Simulation summary

Within r²SCAN, a (110)-oriented surface of CuSn4 in Ccce (slab thickness = 8.3 Å) (remark: doubtful) is found to have a N(E) within ~0.2 eV of EF of 0.368 states/eV per atom.
Within LDA, a (100)-oriented surface of beta-gallium sesquioxide in C2/m (slab thickness = 17.7 Å) is found to have a surface energy γ of 0.74 J/m^2.
A (010)-oriented surface of Ta2O5 (ditantalum pentoxide) in Pmmn (slab thickness = 6.5 Å) was studied in PBE (remark: doubtful: it includes the strain energy of another functional's geometry), where its surface energy γ equals 0.65 J/m^2.
Within PET-OMat-S (machine-learned potential), FeGa2F9 in P-3m1 is found to have a modulus of rigidity (Hill average) of 51.53 GPa, a polycrystalline Young's modulus (Hill) of 132.6 GPa, a C11 of 169.4 GPa, a C12 of 57.73 GPa, a C13 of 83.84 GPa and a C33 of 143.3 GPa.
Within PBE, a (100) surface slab of Cu2Sb (dicopper antimonide) (about 8 Å thick, with manganese in place of the outermost copper) is found to have a calculated energy band gap of 0.00 eV.
Within PBEsol, ordered PdSi0.25Ge0.75 in P21/m is found to have a lattice constant c of 12.40 Å, a mass density of 8.992 g cm⁻³, a mean NN distance of 2.473 Å, a cell angle beta (conventional cell) of 90.11 degrees and a mean Pd–neighbor distance (10 nearest neighbors) of 2.707 Å.
Within PBE, a (0001) surface slab of Si3N4 (trisilicon tetranitride) (around 7 Å in thickness) is found to have an EA of 3.88 eV.
In2GaSb3 in P3m1 was studied in AM05 (remark: doubtful: it includes the strain energy of another functional's geometry), where its formation enthalpy equals -0.11 eV per atom.
A (11-20) film of HfAl (about 8 Å thick) was studied in PBE (remark: doubtful), where its N(E) within ~0.2 eV of EF equals 0.622 states/eV per atom.
In experiments on AlN (P63mc), the ionisation energy is 9.5 eV (air-exposed epitaxial film, unchanged after sputter and anneal, synchrotron ARUPS). Within PBE, the (10-10) surface of wurtzite AlN in P63mc (13.6 Å film) is found to have an E_vac − E_VBM of 5.64 eV.
NaCuO2 (sodium cuprate(III)) in C2/m was studied in SevenNet-l3i5 (machine-learned potential), where its bulk modulus equals 64 GPa.
A (110)-oriented surface of chalcopyrite magnesium silicon arsenide (slab thickness = 4.2 Å) was studied in r2SCAN+rVV10, where its EA equals 4.23 eV.
Within PBEsol, a neutral Sr vacancy in cubic SrTiO3 in Pm-3m (35-atom cell, from the pure elements) is found to have an energy of formation of 8.78 eV.
Within RPBE, a (100)-oriented surface of ordered Ga0.8Al0.2P in I-4m2 (slab thickness = 7.8 Å) is found to have an EA of 3.86 eV.
Within PBE+D3(BJ), a freestanding sheet of TiSTe in P3m1 (2 monolayers) (remark: doubtful) is found to have an electron work function of 5.16 eV.
Within r²SCAN, a (001)-oriented surface of MnReGe2 in P21 (slab thickness = 14.4 Å) is found to have a net spin moment of 0.61 Bohr magnetons per atom.